First-principles data

We ran rev-vdW-DF2 on barium magnesium sulfide (BaMgS₂) (space group Pnma) (remark: doubtful: it includes the strain energy of another functional's geometry) and found that its formation energy is -1.90 eV/atom.
When Ti₅SbP₂ (space group I4/mcm) is calculated with LAK (remark: doubtful: it includes the strain energy of another functional's geometry), the formation energy is -0.95 eV/atom.
We ran r2SCAN+SOC on barium platinum silicide (BaPt₄Si₄) (space group I4/m) (remark: doubtful: it includes the strain energy of another functional's geometry) and found that its formation energy is -0.85 eV/atom.
When cadmium magnesium oxide (Cd₂MgO₃) (space group Cmc2₁) is calculated with revTPSS (remark: doubtful: it includes the strain energy of another functional's geometry), the formation energy is -1.52 eV/atom.
We ran mBEEF on a freestanding sheet of tin platinum selenide (SnPt₂Se₆) (space group P3̄1m) (1L nanosheet) (remark: doubtful: it includes the strain energy of another functional's geometry) and found that its formation energy is -0.41 eV/atom.
We ran r2SCAN+rVV10 on PdCrO4 (space group I41md) (remark: doubtful: it includes the strain energy of another functional's geometry) and found that its formation energy is -1.35 eV/atom.
We ran DFT-HSE06 on Sr₄Zn₄Bi₃AsF₄ (space group I4mm) and found that its formation energy is -1.85 eV/atom.
When Ti₂NiAl₃ intermetallic (space group P6₃/mmc) is calculated with DFT-r2SCAN (remark: doubtful), the formation energy is -0.55 eV/atom.
When a freestanding sheet of Bi₂Sb₄Se₃Te₆ (space group Cm) (1L nanosheet) is calculated with r2SCAN+D3(BJ)-ATM (remark: doubtful: it includes the strain energy of another functional's geometry), the formation energy is -0.19 eV/atom.
When Mg₆Sc₆Zr₂Ti intermetallic (space group Fmmm) is calculated with DFT-PBEsol, the formation energy is -0.04 eV/atom.
When Y2CoIn2 (space group C2/m) is calculated with DFT-PBEsol, the formation energy is -0.42 eV/atom.
When Rh₄NiZn intermetallic (space group C2/m) is calculated with r2SCAN+rVV10, the formation energy is -0.06 eV/atom.
When ordered Si₀.₅Ge₀.₂₅Sn₀.₂₅ (space group P2/m) is calculated with DFT-HSE06 (remark: doubtful: it includes the strain energy of another functional's geometry), the formation energy is 0.15 eV/atom.
When Fe₂Ni₃Cu intermetallic (space group P4/mmm) is calculated with r2SCAN+rVV10 (remark: doubtful: it includes the strain energy of another functional's geometry), the formation energy is -0.05 eV/atom.
When Ru₃CuAl₈ intermetallic (space group Immm) is calculated with DFT-r2SCAN, the formation energy is -0.57 eV/atom.
When silver gold oxide (AgAu₃O₆) (space group P1) is calculated with DFT (LDA) (remark: doubtful: it includes the strain energy of another functional's geometry), the formation energy is -0.25 eV/atom.
When Sb₂Te₂Se₃ (space group C2/m) is calculated with r2SCAN+D3(BJ), the formation energy is -0.06 eV/atom.
When In₂Ga₄Te₃Se₃ (space group Cm) is calculated with DFT (LDA) (remark: doubtful: it includes the strain energy of another functional's geometry), the formation energy is -0.39 eV/atom.
When Cd5HgTe6 (space group C2) is calculated with DFT-PBEsol, the formation energy is -0.34 eV/atom.
We ran DFT-r2SCAN on lanthanum bismuth sulfide (La₂BiS) (space group R3̄m) and found that its formation energy is -1.82 eV/atom.
We ran DFT-r2SCAN on potassium actinium chloride (KAcCl₄) (space group P4/mmm) and found that its formation energy is -2.67 eV/atom.
We ran DFT-PBEsol on CuAg₃Hg₂Sn₂Te₈ (space group C2) and found that its formation energy is -0.11 eV/atom.
We ran DFT-HSE06 on plumboselite (Pb₃SeO₅) (remark: doubtful: it includes the strain energy of another functional's geometry) and found that its formation energy is -1.03 eV/atom.
We ran DFT-PBEsol on Pb3SSe2 (space group C2/c) and found that its formation energy is -0.54 eV/atom.